According to HSE06 hybrid DFT, CaAgAsS4 (space group C2) (remark: doubtful: the cells may differ in a second way, such as a distortion that only some of them made, so their differences needn't come from the stated change) has an energy difference ΔE with respect to the I-4 arrangement having 100% dissimilar-atom pairs of -17.79 meV per atom.
According to DFT (PBEsol), KNaCdSnS4 (space group I-4) (I-4 order with 33% unlike pairs) has an energy difference ΔE with respect to the I-4 arrangement having 100% dissimilar-atom pairs of 107.8 meV per atom.
At the B1WC level, CsRbOsO4 (cesium rubidium osmium oxide) (space group I-4) (I-4 ordered phase, 78% dissimilar pairs) (remark: doubtful: it includes the strain energy of another functional's geometry) shows an energy difference ΔE with respect to the I-4 arrangement having 100% dissimilar-atom pairs of -0.877 meV per atom.
According to r2SCAN meta-GGA, K2InGaTe4 (potassium indium gallium telluride) (space group I-4) (I-4 ordered phase, 33% dissimilar pairs) (remark: doubtful: the cells may differ in a second way, such as a distortion that only some of them made, so their differences needn't come from the stated change) has an energy difference ΔE with respect to the I-4 arrangement having 100% dissimilar-atom pairs of 1.110 meV per atom.